Calculations on V_O near the a-ZrO₂/a-Al₂O₃ interface (1.7 Å into the amorphous ZrO2 from interface 2, at a site bonded to 1 Al + 2 Zr) with DFT (r2SCAN) (remark: one site in one model; shallow levels aren't counted; a nearby site is lower; a lower state of another sort isn't counted; includes a wider rearrangement of the stack; the carrier is trapped on other atoms nearby; a lower structure may be missing) yield a stable charge with the Fermi level at the VBM of amorphous ZrO2 of 2 e and a stable charge with the Fermi level at the CBM of amorphous ZrO2 of 1 e.